DFT results

## C14 SrMg2 [P63/mmc]
PBEsol results
near-Fermi-level density of states (DOS, window half-width ≈ 0.4 eV): 0.738 states/eV per atom

## body-centered cubic nickel
r2SCAN results
remark: doubtful: the cell is unstable against strain in DFT
second-order elastic constant C11: 153.0 GPa
second-order elastic constant C12: 242.6 GPa
second-order elastic constant C44: 171.2 GPa